Calculated properties

formula, case, functional, remark, result
V_O defect in the interface region of a-ZrO2 on a-Al2O3, "within a-ZrO2, 1.8 Å beyond interface 1, first shell of 4 Zr", HSE06, one site in one model; this method missed its lab check, "isotropic Zr-91 hyperfine coupling constant of the atom with the largest spin density, charge state +1 -52.9 MHz"
O vacancy near the interface of Hf0.5Zr0.5O2/SiO2 on the (001) surface of Si, "0.9 Å into the amorphous Hf0.5Zr0.5O2 from interface 3, the second interface of SiO2 with Hf0.5Zr0.5O2, at a site bonded to 1 Si + 2 Zr", HSE06, one site in one model; this method missed its lab check, "isotropic Zr-91 hyperfine coupling constant of the atom with the largest spin density, charge state -1 -102.3 MHz"